With r2SCAN + SOC, we obtain for electrons in PtSi3P2 (space group P1) (remark: The undoped crystal's own electrons and holes change the coefficient by 10 μV/K or more up to 10¹⁸ per cm³ at 900 K, and the second set's often at heavier doping and lower temperature too. Those values hang on the gap, and on giving electrons and holes the same relaxation time. r2SCAN usually makes a gap too narrow. HSE06 gives these bands a gap of 1.00 eV) a peak thermoelectric power factor per relaxation time at 600 K for a thermopower magnitude of 100 μV/K or more of 43 ×10¹⁰ W/(m K² s).

With r2SCAN meta-GGA, we obtain for monoclinic intermetallic Ba$_8$AgZn$_2$ (space group C2/m, monoclinic) a zz component of the Ag electric-field-gradient tensor in its principal axis system of 2.72 ×10²¹ V/m², an asymmetry parameter of the electric field gradient at Ag of 0.13, a zz component of the Zn electric-field-gradient tensor in its principal axis system of -3.94 ×10²¹ V/m², an asymmetry parameter of the electric field gradient at Zn of 0.44, a magnitude of the Zn quadrupole coupling constant of 11.6 MHz and a maximum zinc nuclear quadrupole resonance (NQR) frequency of 3.36 MHz.

With r2SCAN + SOC, we obtain for orthorhombic intermetallic Fe$_6$Ni$_5$Zn (space group Cmmm, orthorhombic) a magnetocrystalline anisotropy K of 0.39 MJ/m³, a magnetic anisotropy energy (MAE) of 0.030 meV per magnetic atom, a μ₀H_K of 0.56 T, a magnetic hardness parameter √(K/(μ₀M_s²)) of 0.40 and an upper limit of the energy product of 524 kJ/m³.

Calculations on the 189Os Mössbauer spectrum of CsCoOsP2 (space group I-4m2) with r2SCAN meta-GGA yield an isomer shift δ at the Os site referred to the iridium-189 source of -0.29 mm/s, an eQV_zz(Os) of 12.81 mm/s, a zz component of the Os electric-field-gradient tensor in its principal axis system of 18.0 ×10²¹ V/m² and an asymmetry parameter of the electric field gradient at Os of 0.00.

Calculations on trigonal SnGe$_2$Se$_3$ (space group P3m1, trigonal) with r2SCAN+rVV10 yield a Sn root mean square displacement (1D RMSD) at 0 K of 0.043 Å, a Ge root mean square displacement (1D RMSD) at 0 K of 0.050 Å and a Se root mean square displacement (1D RMSD) at 0 K of 0.046 Å.

Calculations on CaF$_2$(110) with a SiC$_2$N$_4$(110) overlayer with r2SCAN+rVV10 yield a shortest film–substrate distance of 2.75 Å.

With r2SCAN with HSE06 band edges, we obtain for interstitial B in monoclinic Tl$_3$BS$_3$ (space group P2$_1$/m, monoclinic) (remark: further charges may be stable) an E(+3/+1) - E$_{VBM}$ of 0.80 eV, an E$_{CBM}$ - E(+3/+1) of 0.95 eV, an E(+1/0) - E$_{VBM}$ of 1.13 eV, a donor ionization energy (+1/0) of 0.62 eV, an acceptor ionization energy (0/-1) of 1.36 eV and an E$_{CBM}$ - E(0/-1) of 0.40 eV.

Calculations on hexagonal NaAuTe (sodium gold telluride) (space group P6$_3$/mmc, hexagonal) with r2SCAN+rVV10 yield a magnitude of the Au quadrupole coupling constant of 436 MHz and a maximum gold nuclear quadrupole resonance (NQR) frequency of 218 MHz.

With r2SCAN+rVV10 shifted to the HSE06 gap, we obtain for C20H14MnO10 (space group P-1) an optical absorption edge at 10 μm⁻¹ (direct transitions only) of 4.46 eV.

With r2SCAN + SOC, we obtain for Ni2Rh4IrPt2 (space group C2/m) a magnetocrystalline anisotropy K of 2.37 MJ/m³, a magnetic anisotropy energy (MAE) of 0.30 meV per magnetic atom, a μ₀H_K of 13 T, a magnetic hardness parameter √(K/(μ₀M_s²)) of 3.87 and an upper limit of the energy product of 40 kJ/m³.

With r2SCAN + SOC, we obtain for electron transport in trigonal Sn$_2$Sb$_2$Te$_4$S (space group P$\bar{3}$m1, trigonal) (remark: The undoped crystal's own electrons and holes change the coefficient by 10 μV/K or more up to 10¹⁸ per cm³ at 300 K, up to 10¹⁹ at 600 K and up to 10²⁰ at 900 K, and the second set's often at heavier doping and lower temperature too. Those values, of which some even have their sign reversed, hang on the gap, and on giving electrons and holes the same relaxation time. r2SCAN usually makes a gap too narrow. HSE06 gives these bands a gap of 0.11 eV) a S (300 K, doping 1e+21 cm⁻³) of -50 μV K⁻¹.

Calculations on p-type carriers in rhombohedral CsDyS$_2$ (cesium dysprosium sulfide) (space group R$\bar{3}$m, rhombohedral) with r2SCAN + SOC yield a (S²σ/τ)_max at T = 300 K of 9.4 ×10¹⁰ W/(m K² s).

Calculations on Sr2IrBiN (space group P4/mmm) with r2SCAN+rVV10 yield a zz component of the Ir electric-field-gradient tensor in its principal axis system of -57.2 ×10²¹ V/m² and an asymmetry parameter of the electric field gradient at Ir of 0.00.

Calculations on tetragonal intermetallic Co$_2$Pt$_9$Cu (space group P4/mmm, tetragonal) with r2SCAN + SOC yield a magnetocrystalline anisotropy K of 0.19 MJ/m³ and a magnetic anisotropy energy (MAE) of 0.10 meV per magnetic atom.

With r2SCAN meta-GGA, we obtain for Ir-193 Mossbauer data on tetragonal EuIrSi$_3$ (europium iridium silicide) (space group I4mm, tetragonal) an Ir quadrupole splitting of -1.27 mm/s, a zz component of the Ir electric-field-gradient tensor in its principal axis system of -8.21 ×10²¹ V/m² and an asymmetry parameter of the electric field gradient at Ir of 0.00.

With r2SCAN meta-GGA, we obtain for Os-189 Mossbauer data on monoclinic LiTlOs$_2$O$_8$ (lithium thallium osmium oxide) (space group C2/m, monoclinic) an eQV_zz(Os) of -5.94 mm/s, a zz component of the Os electric-field-gradient tensor in its principal axis system of -8.34 ×10²¹ V/m² and an asymmetry parameter of the electric field gradient at Os of 0.23.

Calculations on monoclinic AgPd$_2$O$_4$ (silver palladium oxide) (space group C2/m, monoclinic) with HSE06 hybrid DFT yield a size of the largest magnetic moment inside any palladium atomic sphere of 0.56 Bohr magnetons and a size of the largest magnetic moment inside any oxygen atomic sphere of 0.18 Bohr magnetons.

With r2SCAN+rVV10, we obtain for monoclinic Rb$_4$AuI$_2$Br (space group P2/m, monoclinic) a zz component of the Au electric-field-gradient tensor in its principal axis system of -1.69 ×10²¹ V/m², an asymmetry parameter of the electric field gradient at Au of 0.22, a magnitude of the Au quadrupole coupling constant of 22.3 MHz and a maximum gold nuclear quadrupole resonance (NQR) frequency of 11.3 MHz.

With r2SCAN with hybrid band edges, we obtain for a-Nb$_2$O$_5$ deposited on WS$_2$ monolayer (remark: a learned potential made the glass; this method failed its lab check) a conduction band offset (Nb$_2$O$_5$ minus WS$_2$) of -0.134 eV.

With r2SCAN + SOC, we obtain for monoclinic K$_2$NaBP$_2$ (space group C2/m, monoclinic) an intrinsic Seebeck coefficient at 900 K with DOS scattering of 46 μV K⁻¹.

With r2SCAN meta-GGA, we obtain for rhombohedral Ce$_3$PuO$_8$ (cerium plutonium oxide) (space group R$\bar{3}$m, rhombohedral) a calculated electronic band gap E$_g$ with SOC included of 0.72 eV.

With r2SCAN + SOC, we obtain for FrK2CoO2 (space group I4/mmm) a magnetocrystalline anisotropy K of -0.62 MJ/m³ and a magnetic anisotropy energy (MAE) of -0.53 meV per magnetic atom.

Calculations on Rb2Ce2ScS6 (space group C2/m) with HSE06 hybrid DFT yield a calculated energy band gap of 1.5 eV.

With r2SCAN+rVV10, we obtain for monoclinic Ce$_4$C$_2$I$_2$Br$_3$ (space group C2/m, monoclinic) an E_above_hull of 5 meV per atom.